Computed values

PBEsol gives Ga(In) in face-centered tetragonal In (sublattice concentration 1/32) a density of states N(E) averaged over approximately EF ± 0.4 eV of 0.414 states/eV per atom.